At the HSEsol level, Ge substituting for Ti in TiO2 in Fd-3m (1 in 8) shows a calculated widest gap near the Fermi level of 5.002 eV and a calculated gap between filled and empty levels of 5.002 eV. As measured, undoped TiO2 (phase not stated) has a band gap of 3.2 eV.
According to r2SCAN, the (100) surface plane of O'3-NaNiO₂ in C2/m (10.1 Å film) has a mean distance to the nearest neighbour of 1.974 Å, a distance between the film's outermost nuclei of 9.401 Å and a shortest distance between two atoms of 1.842 Å.
According to HSE06@PBE, the (100) surface of SiGe in Pmma (7.9 Å film, hydrogen-capped) has an electron affinity of 3.06 eV.
According to PBEsol, a neutral vacancy on the Ge sublattice in rhombohedral Mg₂GeSiO₆ in R3 (40-atom cell, from the pure elements) has a formation energy of 10.91 eV.
According to r2SCAN, the (001) surface plane of rock-salt BaSe in Fm3̄m (10.0 Å film) has a mean distance to the nearest neighbour of 3.276 Å, a distance between the film's outermost nuclei of 6.590 Å and a shortest distance between two atoms of 3.257 Å.
At the GFN1-xTB (tight binding) level, monoclinic Mo₄S₇Se in Cm (remark: doubtful: it relaxed to a cell whose proportions differ from the given one's by over 8%) shows a bulk modulus of 51 GPa.
According to PBEsol, a neutral Y vacancy in YScInN3 in P3m1 (24-atom cell) (remark: doubtful) has a net spin moment of the cell of 0.171 μB and a largest spin moment on one atom of 0.043 μB.
According to AM05, cubic CoCu₃ in Pm3̄m (remark: doubtful) has a density of states within about 0.4 eV of the Fermi level of 1.109 states/eV per atom and a spin polarisation near the Fermi level of -71.95 %.
According to LDA, a sheet of tetragonal FeTe in P4/nmm (1 layer) has a largest spin moment on one atom of 1.799 μB.
At the PBE level, tetragonal Li₂Zn₂AsP in P4̄m2 shows a bulk modulus of 59 GPa.
According to LDA, monoclinic InGaAl₂O₆ in Cm (remark: doubtful: it includes the strain energy of another functional's geometry) has an energy of mixing from GaAlO3 and InAlO3 in the Cm structure of -13.56 meV/atom.
According to PBE, zinc-blende TiC has a calculated widest gap near the Fermi level of 0.392 eV and a calculated gap between filled and empty levels of 0.392 eV.
According to PBE, β-Sn has a lattice constant a of 5.925 Å, a lattice constant c of 3.225 Å, a density of 6.966 g/cm³, a mean distance to the nearest neighbour of 3.070 Å and a shortest distance between two atoms of 3.070 Å. When it is measured, a = 5.831, c = 3.182 Å (white tin, tetragonal) and the density is 7.3 g/cm³ (white tin, 293 K).
At the rev-vdW-DF2 level, monoclinic WMoSTe₃ in Pm shows an electron effective mass of 0.60 electron masses.
At the optB88-vdW level, the (112̄0) surface plane of trigonal TlAlPAs in P3m1 (6.2 Å film) shows an electron affinity of 4.74 eV.
At the r2SCAN level, the (112̄0) surface plane of hexagonal CsNiCl₃ in P6₃/mmc (14.2 Å film) (remark: doubtful: it includes the strain energy of another functional's geometry) shows a surface energy of 0.22 J/m².
At the PBE+U level, rutile VO₂ in P4₂/mnm shows a density of states within about 0.2 eV of the Fermi level of 0.578 states/eV per atom, a spin polarisation near the Fermi level of 100 % and a largest spin moment on one atom of 1.179 μB.
According to PET-OMAD-S (machine-learned potential), Ti2Zn5Rh in I4/mmm has an elastic Debye temperature of 311.7 K.
At the LDA level, trigonal PtNi₂Cu₂Al₅ in P3m1 shows a bulk modulus of 145 GPa.
According to LDA, In incorporated on the Pb sublattice in beta-PbO in Pbcm (1 in 16) has a net spin moment of the cell of 1 μB and a largest spin moment on one atom of 0.549 μB.
According to PBEsol, the (010) surface plane of orthorhombic TiMo in Cmmm (4.7 Å film) has a density of states within about 0.2 eV of the Fermi level of 1.377 states/eV per atom.
At the r2SCAN level, the (100) surface plane of tetragonal ThBiSe in P4/nmm (10.8 Å film) shows a mean distance to the nearest neighbour of 3.043 Å, a distance between the film's outermost nuclei of 9.811 Å and a shortest distance between two atoms of 2.881 Å.
According to PBE, tetragonal Ru₂Pt₂NiAl₅ in P4mm has a volume of 13.7 Å³ per atom.
According to PBE, rhombohedral Pd₄Te₅S₃ in R3 has a density of 7.169 g/cm³, a mean distance to the nearest neighbour of 2.571 Å, a lattice constant a of 9.149 Å, a lattice constant c of 11.12 Å, a mean distance from Te to its 4 nearest neighbours of 2.707 Å and a mean distance from S to its 4 nearest neighbours of 2.602 Å.